DFT results

## Mo3O4 (space group P63/m)
r²SCAN results
formation energy: -1.53 eV/atom

## CsCl2F (space group R3m)
r²SCAN results
formation energy: -1.52 eV/atom

## NdTeF (space group P4/nmm)
HSE06 results
formation energy: -2.82 eV/atom

## LiBa4Ge2ON5 (space group P1)
r²SCAN results
formation energy: -0.98 eV/atom

## Pb4Sn2VSbO13 (space group P21)
r2SCANh results
formation energy: -1.73 eV/atom

## K8ScS4 (space group F-43m)
r2SCAN+rVV10 results
formation energy: -1.10 eV/atom

## Lu3Au3Sb4 (space group I-43d)
r²SCAN results
formation energy: -0.79 eV/atom

## Zr5Te3I (space group Cm)
r²SCAN results
formation energy: -0.84 eV/atom